DFT results

Crystal	Space group	Case	Method	Remark	Result
LiCaSn intermetallic	P$\bar{6}$m2, hexagonal	(11$\bar{2}$0) facet, film thickness 4.9 Å	mBEEF	doubtful: it includes the strain energy of another functional's geometry	surface energy σ 0.71 J/m2
Pt5In	-	(010) film, about 8 Å thick ({110} on the underlying cubic axes), with Au for the outermost Pt	r²SCAN	-	density of electronic states g(E) within roughly 0.2 eV on either side of the Fermi level 0.614 states/eV per atom
RbBC4N4	I41/a	Ge substituting for B, 1 in 4	r²SCAN+rVV10	doubtful: the cell's symmetry or starting geometry may have kept it from a lower structure	maximum local spin moment 0.073 μB
Mn2CoGa	F-43m	V substituting for Co, 1 in 8	MACE-MPA-0 (machine-learned potential)	-	substitution energy E$_{sub}$ 0.19 eV
LaBiIn$_2$O$_6$ (lanthanum bismuth indium oxide)	Pmn2$_1$, orthorhombic	-	HSE06	-	calculated energy band gap 4.03 eV
Pd$_6$Au$_5$Al intermetallic	Immm, orthorhombic	(0 0 1) facet, film thickness 18.7 Å	r²SCAN	-	avg. NN distance r$_{NN}$ 2.646 Å; distance between the top and bottom atomic planes of the slab 17.48 Å; shortest nearest-neighbor distance 2.512 Å
Ta3W4	I4/mmm	(001) surface, 11.3 Å film	HSE12	-	E$_{vac}$ − E$_F$ 4.23 eV
(1 1 0)-oriented Ba$_4$Br$_5$Sb surface	C2/m, monoclinic	film thickness 4.7 Å	HSE12	-	calculated direct gap E$_g$,dir 1.772 eV